Calculated properties

formula & space group & system & functional & remark & formation energy E$_{f}$ [eV] \\
\hline
Zr$_{2}$O & P312, trigonal & neutral missing O atom (site 3 of 5), 36-atom cell, Zr-rich & vdW-DF3-opt1 & doubtful: it includes the strain energy of another functional's geometry & -0.6 \\